Calculated properties

Formula; Symmetry; Method; Remark; Result; lab value
1L-GaSe on a Ta (100) electrode; -; r2SCAN+rVV10 with HSE06 band edges; "the sheet didn't stay whole; this method failed a lab check: a barrier's change between two contacts, against spectra"; "barrier height ΦBn 1.88 eV; barrier height ΦBp 1.11 eV"; -
L12 HfAl3; Pm-3m; r²SCAN; -; "density 6.43 g/cc; cohesive energy (E_coh) 4.69 eV atom⁻¹; total DOS at the Fermi energy 0.41 per eV per atom"; HfAl3 (I4/mmm): density 6.31 g/cm³ (X-ray)